Computed values

When AlCo (space group Pm3̄m, cubic) ((110)[001] shear at a constant hydrostatic pressure of 4 GPa, other stress components relaxed, stress and strain relative to the hydrostatic state) is calculated with r²SCAN (remark: run without spin, though a magnetic state lies lower at the highest stress), the d_min(Co–Al) at peak stress (neighbor pairs of the unstrained lattice) is 2.28 angstrom, the d_max(Co–Al) at peak stress over pairs that are neighbors at zero strain is 2.88 angstrom, the shortest Co–Co bond length at peak stress among bonds present in the unstrained crystal is 2.76 angstrom, the longest Co–Co bond length at peak stress (bonds as defined in the unstrained crystal) is 2.95 angstrom, the shortest Al–Al bond length at peak stress among bonds present in the unstrained crystal is 2.76 angstrom and the longest Al–Al bond length at peak stress (bonds as defined in the unstrained crystal) is 2.95 angstrom.